{"compound": "NiSi", "space_group": "Pnma", "system": "free-standing 3 nm thick (010) film, 18 atomic layers, 300 K, current along [100]", "method": "RPBE on rescaled r2SCAN geometries", "remark": "not checked against measurements", "width-normalized ballistic conductance at ΔEF = -0.2 eV [G₀/nm]": 20.4, "width-normalized ballistic conductance at ΔEF = -0.1 eV [G₀/nm]": 21.0, "width-normalized ballistic conductance at ΔEF = +0.1 eV [G₀/nm]": 23.6, "width-normalized ballistic conductance at ΔEF = +0.2 eV [G₀/nm]": 24.3}
{"compound": "W/TaN/W trilayer of bcc W(110) and approximately 5 Å of TaN quenched from the melt", "system": "lowest-energy structure of 3 small-cell samples, stack written from bottom to top, close-packed directions parallel", "method": "RPBE", "remark": "the same calculation in r2SCAN missed its lab check; a learned potential made the glass; the film has reacted with the leads", "W_sep,rigid at the weakest cut [J/m2]": 3.65, "relaxed W_sep at the weakest rigid cut [J/m2]": 2.19, "rigid-cut work of separation, lower W/TaN [J/m2]": 4.75, "rigid W_sep between the TaN and the upper W [J/m2]": 5.38}